Computed values

Ba2Sr2Bi2O (space group I4/mmm, tetragonal) | r²SCAN+rVV10 (remark: doubtful: the cell and its end members may not have kept one structure) | ΔH_mix relative to Ba4Bi2O (I4/mmm) and Sr4Bi2O (I4/mmm): 88.41 meV atom⁻¹